First-principles data

Task: estimate the r²SCAN result for the Si_Cu-H_i pair in Cu in Fm-3m (supercell of 108 sites, pair distance 3.16 Å, 3 shared host neighbours, H with 6 neighbouring Cu).
Answer: change in the relaxation volume on pairing -0.1 Å³, largest displacement of a host atom 0.04 Å, Bader charge of Si 0.09 e, shortest Si-Cu distance 2.49 Å, displacement of Si off the lattice site 0.04 Å and Bader charge of H -0.28 e